Simulation summary

When Fe<sub>i</sub> in GaN (+2 charge state with 4 unpaired e⁻) is calculated with DFT (PBEsol), the iron–nitrogen distance for the 3 closest nitrogen neighbors is 1.91 angstrom, the stretching force constant between iron and each of its 3 nearest nitrogen atoms is 9.2 eV/Å², the iron–gallium distance for the 3 closest gallium neighbors is 2.38 angstrom, the stretching force constant between iron and each of its 3 nearest gallium atoms is 7.5 eV/Å², the d(Fe–Ga) for the 4th–6th nearest Ga atoms is 2.49 angstrom and the bond-stretching force constant k between Fe and its 4th through 6th closest Ga atoms is 4.9 eV/Å².